Calculated properties

Crystal  Space group  Theory  Result
KO2F2  C2/m  DFT-PBEsol  density 2.101 g/cm³; mean distance to the nearest neighbour 1.782 Å; lattice constant a 6.151 Å; lattice constant b 4.181 Å; lattice constant c 6.728 Å; β of the conventional cell 94.57 °
BaMg  Imma  DFT-PBEsol  density 3.477 g/cm³; mean distance to the nearest neighbour 3.408 Å; lattice constant a 4.075 Å; lattice constant b 6.133 Å; lattice constant c 12.35 Å; mean distance from the Mg site to its 2 nearest neighbours 3.065 Å